DFT results

PBE0-D3(BJ) gives gaseous PMe2(vinyl) a shortest P-C bond length (center to ligand) of 1.808 angstrom, a maximum centre–ligand P–C bond distance of 1.842 angstrom, a partial charge on the central P from IAO population analysis of 0.59 e and a Bader charge of the central P atom of 1.61 e.